Q: What does r2SCAN give for monoclinic cesium tetrafluoroarsenite (P2₁)?
A: The formation enthalpy is -2.58 eV/atom.

Task: estimate the strained cells' levels (r2SCAN, without spin-orbit coupling) result for cubic WFeSi (F-43m).
Answer: deformation potential Ξ of the conduction band 2.3 eV

Task: estimate the r2SCAN result for the (21-30) surface of LuFe4B (P6/mmm).
Answer: surface formation energy 2.40 J m⁻²

Task: estimate the r2SCAN result for monoclinic La₃B₂N₅ (P2₁/c).
Answer: K_0 131 GPa